LDA predicts that VFeRhPt (Pmmm) (at a pressure of 12 GPa) has a calculated band gap of 0.00 eV.
HSE06+D3 gives arsenic trioxide (As2O3) (R3m) (uniaxial strain ε = -3% along [1-100]) a calculated smallest direct gap of 4.735 eV, a hole mass (harmonic mean over directions) of 1.225 m_e, an energy relative to the unstrained cell of 6.990 meV/atom and a uniaxial stress, positive in tension of -3.871 GPa. As measured, unstrained As2O3 (monoclinic, P21/c) has a band gap of 4.0 eV.
r2SCAN gives Mg3YLu2Rh2Au (Amm2) an energy of formation of -0.69 eV per atom.
PET-OMat-S (machine-learned potential) predicts that VFe6Ni7 (P4/mmm) has a bulk modulus of 173 GPa.
PET-OMat-S (machine-learned potential) gives AlCoF6 (R-3) a volume of 11.9 Å³ per atom.
PBE0-1/3 predicts that chalcopyrite silver indium sulfide (+2.25% biaxial strain parallel to (001), zero out-of-plane strain) has a calculated smallest direct gap of 2.749 eV. Measurements on unstrained AgInS2 (chalcopyrite, I-42d) find a band gap of 1.9 eV (298 K, low-temperature form).
HSE06 gives high-pressure clinoenstatite (MgSiO3) (C2/c) (+2% biaxial strain in the (100) plane) a calculated smallest direct gap of 6.572 eV and a median energy of the optical transitions of 14.57 eV. In the lab, unstrained MgSiO3 (enstatite, Pbca) shows a band gap of 8.8 eV (300 K, normal-incidence specular reflectance).
PBEsol gives Li2MnSnSe4 (I-4) an energy of formation of -0.69 eV per atom.